Calculated properties

The etch step (*Si)SiH3 + *Si-H → *Si-*Si + SiH4(g), where the two that stay were already bonded before the step (SiH4 leaving, with a neighbour's H; once the site has reacted with 2 H2) on (2×1) Si(100) with H on every dimer atom, one each (cell area 1.18 nm²) was studied in r2SCAN+rVV10, where its zero-point energy correction to the barrier height equals -0.05 eV and its zero-point correction to the reaction energy to the separated products equals -0.07 eV.